Computed values

MgPbSeTe (R3m), (11-20) surface, 4.3 Å film; HSE06@PBE; electron affinity (EA) 3.07 eV
(11-20)-oriented Mg2AsI surface (No. 160), 11.0 Å thick film; PBE; electron affinity (EA) 3.66 eV
In2SeS (No. 160), sheet, 4 monolayers; rVV10 (remark: doubtful); electron affinity (EA) 5.41 eV
(11-20)-oriented Mg2CdZnO4 surface (No. 156), 5.0 Å thick film; PBE; electron affinity (EA) 3.76 eV
LiZnP, (110) film, about 8 Å thick, with Ag for the outermost Li; PBEsol; electron affinity (EA) 4.05 eV
(100)-oriented In3PAs2 surface (No. 5), 18.9 Å thick film; PBEsol; electron affinity (EA) 4.33 eV
(100)-oriented CdZn2S2Se surface (No. 119), 5.9 Å thick film; PBEsol; electron affinity (EA) 3.87 eV
(001)-oriented SiGe surface (No. 51), H-capped slab of thickness 11.0 Å; MS2; electron affinity (EA) 3.57 eV
θ-Al2O3 (C2/m), (100) surface, 11.5 Å film; SCAN; electron affinity (EA) 2.14 eV [measured: Al2O3 (amorphous): electron affinity = 3 eV]
YBiO2Cl2, sheet; RPBE; electron affinity (EA) 2.93 eV
B6C3SeS2, sheet; SCAN (remark: doubtful); electron affinity (EA) 3.31 eV
(100)-oriented GaAlN2 surface (No. 31), 7.9 Å thick film; PBE; electron affinity (EA) 3.61 eV
(100)-oriented Ga4AlP5 surface (No. 44), 3.9 Å thick film; PBEsol; electron affinity (EA) 3.73 eV
Sn2SSe (No. 38), sheet, 2 monolayers; LDA (remark: doubtful); electron affinity (EA) 3.80 eV
In2GaAlN4 (R3m), (11-20) surface, 8.3 Å film; PBE; electron affinity (EA) 4.49 eV
(010)-oriented InGaAlAs3 surface (No. 44), 6.2 Å thick film; PBE0@PBE; electron affinity (EA) 4.18 eV
(11-20)-oriented Al2NP surface (No. 156), 8.7 Å thick film; PW91; electron affinity (EA) 3.82 eV
strontianite (SrCO3) (Pnma), (001) surface, 12.7 Å film; PBE+D3; electron affinity (EA) 0.59 eV
Ga4AlP2As3 (R3m), (11-20) surface, 7.8 Å film; LDA; electron affinity (EA) 4.40 eV
(110)-oriented SnGe5 surface (No. 12), H-capped slab of thickness 7.9 Å; PBE; electron affinity (EA) 3.54 eV
Hf2ZrS6 (No. 12), sheet, 2 monolayers; LDA; electron affinity (EA) 5.55 eV
(110)-oriented 3C-aluminum nitride surface, 13.9 Å thick film; PBEsol; electron affinity (EA) 3.04 eV [measured: AlN (phase not stated): electron affinity = 1.9 eV (clean surface, approximate)]
(110)-oriented RbKCl2 surface (No. 123), 12.5 Å thick film; PW91; electron affinity (EA) 1.14 eV
(001)-oriented SiSn surface (No. 51), H-capped slab of thickness 18.1 Å; PBE; electron affinity (EA) 3.99 eV